Simulation summary

## BaCr2As2 (1 0 1) in No. 139, 11.5 Å slab
DFT-LDA results
remark: not the ground state
total magnetic moment per atom: 1.0 Bohr magnetons per atom

## Si3Ge2Sn in P3m1, (11-20) surface, 4.0 Å film, hydrogen-capped
PET-OMat-S (machine-learned potential) results
surface energy γ relative to the bulk crystal and gas-phase H2: 0.136 J/m2

## AgCuAs2Te2 in No. 31, Br_Te defect (next to 3 Ag and 1 As), sublattice concentration 1/8
rSCAN results
remark: doubtful: it includes the strain energy of another functional's geometry
substitution energy: -0.1 eV

## ZrMo2O8 in No. 164, two-dimensional crystal, 3-layer
PBE+D3(BJ) results
electron affinity (EA): 5.7 eV

## α-Ta
MS2 results
DOS near EF (about ±0.2 eV): 1.346 states/eV per atom
mean magnitude of the group velocity on the Fermi surface: 5.902 10⁵ m/s

## In2PSb (11-20) in No. 156, 4.4 Å slab
DFT (PBE) results
electron affinity (EA): 3.6 eV

## Na4MgTe2Cl2 (1 0 0) in No. 139, 11.8 Å slab
DFT-LDA results
theoretical direct gap Eg,dir: 1.688 eV

## Li2AuCd in No. 225, neutral V_Cd defect, 32-atom simulation cell
DFT (PBEsol) results
DOS near EF (about ±0.4 eV): 0.303 states/eV per atom

## InGaAs2 in No. 156, neutral V_In defect (site 1 of 3), 48-site supercell, all Δμ = 0 relative to the elemental phases
DFT (PBE) results
remark: doubtful: it includes the strain energy of another functional's geometry
formation energy E_f: 2.3 eV

## ScZn2Te3H (11-20) in No. 187, 3.9 Å slab
DFT (PBEsol) results
surface energy per unit area: 0.2 J/m2

## Ni2InSb (0 1 0) in No. 31, 6.1 Å slab
vdW-DF results
surface energy per unit area: 0.8 J/m2

## PbSi5 (11-20) in No. 156, 8.0 Å slab
DFT-LDA results
E_vac − E_VBM: 4.9 eV

## 2H delafossite AgCoO2
DFT (PBE) results
lattice parameter a: 2.891 Å
c: 12.43 Å
density: 7.339 g/cm3
mean nearest-neighbour distance: 1.980 Å
minimum atomic pair distance r_min: 1.922 Å

## stannite CuZn2InSe4, neutral V_Cu defect, 32-site supercell, all Δμ = 0 relative to the elemental phases
MACE-MPA-0 (machine-learned potential) results
formation energy E_f: 0.3 eV

## Zr3NbN4 in No. 65, C_N defect (next to 1 Nb and 5 Zr), sublattice concentration 1/16
DFT (PBEsol) results
substitution energy: 1.6 eV

## YLuSe2F2 (11-20) in No. 166, 8.1 Å slab
DFT (PBEsol) results
theoretical electronic band gap: 2.2 eV